First-principles data

r2SCAN+rVV10 predicts that one Ne atom in amorphous Al2O3 (at one cell's lowest site, centred 2.58 Å from the nearest atom of the undisturbed glass, closest contact Ne to O 2.65 Å, at rest) (remark: a learned potential made the glass) has a harmonic vibrational frequency of the guest's highest mode with the glass atoms frozen of 170 cm⁻¹, a guest harm. vib. freq. (2nd highest, glass fixed) of 140 cm⁻¹ and a 3rd highest harmonic frequency of the guest (host atoms fixed) of 120 cm⁻¹.